BaSrScRuO6 in F-43m | SevenNet-0 (machine-learned potential) (remark: not the ground state) | lowest ω_opt(Γ) (< 0 if imaginary) -60.88 cm-1
Sc2AlN3 in Cmc21 | PET-OMAD-S (machine-learned potential) | lowest ω_opt(Γ) (< 0 if imaginary) 216.0 cm-1
monoclinic FeMn₅Pd₆ in C2/m, no. 12 | MACE-MPA-0 (machine-learned potential) (remark: not the ground state) | lowest ω_opt(Γ) (< 0 if imaginary) 66.66 cm-1
monoclinic C₈H₂₈F₁₀N₄O₂Ti₂ in P2₁/c, no. 14 | MACE-MPA-0 (machine-learned potential) (remark: not the ground state; doubtful: it relaxed to a cell whose proportions differ from the given one's by over 8%) | lowest ω_opt(Γ) (< 0 if imaginary) 21.53 cm-1
monoclinic ZnSnPb₂Te₄ in C2/m, no. 12 | SevenNet-l3i5 (machine-learned potential) | lowest ω_opt(Γ) (< 0 if imaginary) -67.26 cm-1
trigonal Sn₂InAuCu in P3m1, no. 156 | LDA | lowest ω_opt(Γ) (< 0 if imaginary) 61.15 cm-1
trigonal AuRuF₆ in P3̄1c, no. 163 | PBEsol | lowest ω_opt(Γ) (< 0 if imaginary) -31.42 cm-1
monoclinic BiPbIn in Cm, no. 8 | r2SCAN | lowest ω_opt(Γ) (< 0 if imaginary) 11.18 cm-1
tetragonal Ga₂Ni₂PdRh in P4mm, no. 99 | PET-OMat-S (machine-learned potential) | lowest ω_opt(Γ) (< 0 if imaginary) 76.43 cm-1
rhombohedral MgCs₄As₂ in R3̄m, no. 166 | SevenNet-0 (machine-learned potential) | lowest ω_opt(Γ) (< 0 if imaginary) 27.20 cm-1
orthorhombic CuSr₂PAs in Cmc2₁, no. 36 | SevenNet-0 (machine-learned potential) | lowest ω_opt(Γ) (< 0 if imaginary) 46.05 cm-1
orthorhombic ordered Si₀.₅Ge₀.₂₅Sn₀.₂₅ in Pmm2, no. 25, biaxial ε_∥ = +3%, (001) plane | LDA | lowest ω_opt(Γ) (< 0 if imaginary) 73.39 cm-1
cubic NiRb₃H₆ in Fm3̄m, no. 225 | HSE06 | lowest ω_opt(Γ) (< 0 if imaginary) 72.59 cm-1
monoclinic Zn₂SrRb₂S₄ in C2/m, no. 12 | PBEsol | lowest ω_opt(Γ) (< 0 if imaginary) 53.26 cm-1
LiSr2AgP2 in P-6m2 | SevenNet-0 (machine-learned potential) | lowest ω_opt(Γ) (< 0 if imaginary) 70.34 cm-1
Ga5N2Sb3 in R3m | PET-OMat-S (machine-learned potential) | lowest ω_opt(Γ) (< 0 if imaginary) 32.19 cm-1
monoclinic Al₃Ga₂BAs₆ in Cm, no. 8 | GFN1-xTB (tight binding) | lowest ω_opt(Γ) (< 0 if imaginary) 33.52 cm-1
orthorhombic Cu₆Rh in Fmmm, no. 69 | PBEsol | lowest ω_opt(Γ) (< 0 if imaginary) -70.48 cm-1
tetragonal TaPb₂BiO₆ in I4/m, no. 87 | MACE-MPA-0 (machine-learned potential) | lowest ω_opt(Γ) (< 0 if imaginary) -120.7 cm-1
orthorhombic ordered Cd₀.₂Mg₀.₈Se₀.₂Te₀.₈ in Imm2, no. 44 | SevenNet-l3i5 (machine-learned potential) | lowest ω_opt(Γ) (< 0 if imaginary) 33.26 cm-1
hexagonal AlZnTi in P6₃/mmc, no. 194 | PET-OMat-S (machine-learned potential) | lowest ω_opt(Γ) (< 0 if imaginary) 91.65 cm-1
tetragonal Al₄In₂YTb in P4/mmm, no. 123 | PBEsol | lowest ω_opt(Γ) (< 0 if imaginary) 86.28 cm-1
Sn3CuAu2 in R-3c | SevenNet-l3i5 (machine-learned potential) | lowest ω_opt(Γ) (< 0 if imaginary) 43.14 cm-1
trigonal V₂Mo₃HfN₆ in P3m1, no. 156 | MACE-MPA-0 (machine-learned potential) | lowest ω_opt(Γ) (< 0 if imaginary) 68.94 cm-1